Simulation summary

RPBE//rev-vdW-DF2 predicts that the carbon-depositing step COH* → OH* + C* on mixed aluminum/ruthenium-terminated RuAl(110) (remark: not checked against measurements) has a ΔE of reaction with adsorbates at infinite separation of -0.20 eV.

optB88-vdW//rev-vdW-DF2 predicts that the reaction CHCHCHCHCHC* → CHCCHCHCHC* + H* on Pt(111) (remark: not checked against measurements) has a ΔE of reaction with adsorbates at infinite separation of -0.20 eV.

r2SCAN+rVV10 gives the reaction La-O + HBr → La-Br + H-O of one molecule with one La-O bond in amorphous LaAlO3 (lowest found in a search over such bonds) (remark: this method missed its lab check on reaction energies; a learned potential made the glass; the search is unsure in glasses with a metal; the attacked bond doesn't fully break) an overall reaction energy from the free gas molecule and guest-free glass to the product (negative if downhill) of -1.29 eV.

r2SCAN+rVV10//rev-vdW-DF2 gives SiH3CH3* → SiH2CH3* + H* on Si-terminated C54-TiSi2(111) with 17.6 Ti/nm² preadsorbed (1.36 nm² surface supercell) (remark: not checked against measurements; the program warned about an electronic state; an adsorbed state may be short-lived; it may split as it lands; may include the slab's own magnetism) a ΔE of reaction with adsorbates at infinite separation of -0.80 eV.

rev-vdW-DF2//r2SCAN+rVV10 gives the etch step (*Si)SiF3 + Br2(g) → *SiBr + SiBrF3(g) (Br2 breaking the last Si-Si back bond; once the site has reacted with 2 F2) on F/Si(100)-(2×1) with F-Si-Si-F dimers (1.18 nm² supercell) (remark: not checked against measurements; may include the relief of strain in an etched pit) an energy of the separated products relative to the separated reactants of -2.14 eV.

RPBE//rev-vdW-DF2 gives the Al(CH3)3* → Al(CH3)2* + CH3* step on Al-terminated Al3Ta(110) already holding 8.6 CH3O* per nm² (1.4 nm² surface supercell) (remark: this method puts whole depositions too far uphill; an adsorbed state may be short-lived; the surface itself rearranges; the layer rearranges into a higher form than its reference, and a lower one may exist; the layer has a lower arrangement that the search missed) a ΔE of reaction with adsorbates at infinite separation of 0.64 eV.

HSE06-D3(BJ)//r2SCAN+rVV10 predicts that the etch step (*Ge)2(*GeH)Ge• + SF4(g) → (*Ge)2(*GeH)GeF + SF3(g) (the dangling bond taking F from SF4) on H/Ge(100)-(2×1) with H-Ge-Ge-H dimers (1.28 nm² supercell) (remark: not checked against measurements; a structure isn't fully relaxed) has an energy of the separated products relative to the separated reactants of -0.72 eV.

optB88-vdW//rev-vdW-DF2 predicts that the dissociation of SiH2I* into SiHI* and H* on the Si-terminated HfSi(210) surface (lattice parameters b < c < a) (remark: not checked against measurements) has a ΔE of reaction with adsorbates at infinite separation of 0.13 eV.

r2SCAN+rVV10 predicts that the reaction CH3* + H* → CH4(g) (recombinative desorption) at two neighbouring top atoms (Ge-CH3 and Sn-H) on H-terminated Ge(111) except at the reaction site (surface cell area 1.25 nm²) (remark: not checked against measurements) has an energy change of reaction, final state = separated products of 0.88 eV, a reaction energy to the adsorbed products, before desorption of 0.71 eV and a product desorption energy of 0.18 eV.

rev-vdW-DF2 gives the reaction Ni(iPr-dad)2* → Ni(iPr-dad)* + iPr-dad* on Ni(111) (iPr-dad: 1,4-diisopropyl-1,4-diazabutadiene) (remark: this method puts whole depositions too far uphill) a ΔE of reaction with adsorbates at infinite separation of -0.73 eV.

r2SCAN+rVV10 predicts that the reaction O-GaMe2* + glycol → O-GaMe(OCH2CH2OH)* + CH4 (co-reactant's ligand exchange; following O-H* + GaMe3 → O-GaMe2* + CH4; the grafted Ga is bonded to one O and one OH of the surface) on SiO2(101) (α-cristobalite, 4.9 single silanols/nm²) (1.63 nm² surface cell) (remark: not checked against measurements) has an energy of the separated products relative to the separated reactants of -0.79 eV, a reaction energy ΔE at the best site sampled, with reactants and products at infinite separation of -1.59 eV, a relative energy of the adsorbed product state before desorption (separated reactants = 0) of -1.08 eV and a gaseous product desorption energy of 0.28 eV.

rev-vdW-DF2 predicts that the Ni2Al3(10-11) surface reaction AlH2(N(CH3)2) → AlH2 + N(CH3)2 (Al termination, all species adsorbed) (remark: this method puts whole depositions too far uphill) has a ΔE of reaction with adsorbates at infinite separation of 0.06 eV.

optB88-vdW//rev-vdW-DF2 predicts that the elementary step CCC* → C2* + C* on the Al/Cu-terminated (101) surface of θ-CuAl2 (remark: not checked against measurements; the surface itself rearranges) has a ΔE of reaction with adsorbates at infinite separation of 0.51 eV.

RPBE//rev-vdW-DF2 gives the surface reaction CF(a) → C(a) + F(a) on the Ir(100) facet (remark: not checked against measurements) a ΔE of reaction with adsorbates at infinite separation of 0.10 eV.

rev-vdW-DF2//r2SCAN+rVV10 predicts that the etch step *RuI + *I → RuI2(g) (the Ru is an adatom, and takes I from the terrace) on Ru(0001) at a terrace loading of 1.0 I/nm² (surface unit cell of 1.01 nm²) (remark: not checked against measurements; its electronic state is in doubt; the initial surface has a lower form; the open-shell product is less sure) has a reaction energy with the separated products as the final state of 6.27 eV.

ωB97M-V//r2SCAN+rVV10 gives the etch step (*N)2(*NH)SiF + HF(g) + HF(g) → (*N)(*NH)SiF2 + *NH + HF(g) (HF breaking the Si-N back bond (to *N), with a second HF as the proton's relay) on β-Si3N4(0001) with 6.0 NH2 and 6.0 NH per nm² (1.50 nm² cell) (remark: not checked against measurements) a net reaction energy including product desorption, relative to the separated reactants of 0.09 eV, a lowest reaction energy found among the sites, separated reactants to separated products of -0.24 eV and a reaction energy with products still adsorbed, relative to the separated reactants of -0.24 eV.